First-principles data

When CoNi2AuN (P4/mmm) is calculated with DFT-r2SCAN, the unsigned on-site spin magnetic moment (Co, w/ SOC) is 1.76 Bohr magnetons, the unsigned on-site spin magnetic moment (Ni, w/ SOC) is 0.23 Bohr magnetons and the net spin moment μ_S from a spin-orbit calculation is 2.41 μB per formula unit.
We ran r²SCAN+U on Bi2MgNiO6 (P21/c) and found that its per-atom electron population of the occupied Bi(6s) states is 1.5, its occupied Bi 6s band center relative to the Fermi level is -9.01 eV, its per-atom electron population of the occupied Bi(6p) states is 1.2, its occupied Bi 6p band center relative to the Fermi level is -4.64 eV, its per-atom electron population of the occupied Ni(3d) states is 8.2 and its occupied Ni 3d band center relative to the Fermi level is -3.26 eV.